First-principles data

r2SCAN+rVV10 with HSE06 band edges gives BiTeCl on InSe a ΔEc (BiTeCl relative to InSe) of -1.755 eV.
r2SCAN with HSE06 band edges gives a N-on-O antisite in Sr3P6O6N8 (No. 147) (atomic chemical potentials pinned by the products of host decomposition) a defect formation energy of the 0 charge state for EF at the valence band edge of 2.51 eV and a defect formation energy of the -1 charge state for EF at the valence band edge of 3.86 eV.